Simulation summary

Formula  Case  Method  Shortest bond from adsorbate O to surface Ti [Å]
clean TiN(100) with adsorbed MoO2Cl2  molecularly adsorbed at 0.86 per nm²  rev-vdW-DF2  1.95